According to HSE06+D3(BJ), WReS2Te2 (space group Cm) (P = 6 GPa) has a calculated band-gap energy of 0.00 eV.
According to DFT-PBEsol, CeNiHg (space group P-62m) has a calculated band-gap energy of 0.00 eV.
According to DFT-HSE06, HfZr3Si2C6 (space group P3m1) has a calculated band-gap energy of 1.21 eV.
According to MS-B86bl, CdZnS2 (space group Pna2_1) has a calculated band-gap energy of 1.96 eV.